Simulation summary

r2SCAN meta-GGA gives SnPb4SeTe4 in C2/m, no. 12 an average distance between Pb and its 6 nearest neighbours of 3.225 Å and an average distance between Sn and its 6 nearest neighbours of 3.182 Å. DFT-LDA gives Sc4SnB2Se in P-6m2 a near-Fermi-level density of states (DOS, window half-width ≈ 0.2 eV) of 0.624 states/eV per atom.